Calculated properties

[TM] BaRhGa3 (space group I4mm): computed VBM–CBM gap = 0.00 eV
[DFT (PBEsol)] RbAuC2 (space group P4/mmm), -4.5% uniaxial strain along [001]: ΔE vs. the undeformed cell = 77.50 meV/atom, axial stress under uniaxial loading (tensile positive) = -23.27 GPa
[DFT (PBEsol)] ScZr2Al (space group P4/mmm, No. 123): elastic-constant Debye temperature T_D = 337.1 K
[PET-OMat-S (machine-learned potential)] La2YFeRu2Si6 (space group C2, No. 5): polycrystalline transverse sound velocity = 2.510 km/s, elastic-constant Debye temperature T_D = 317.7 K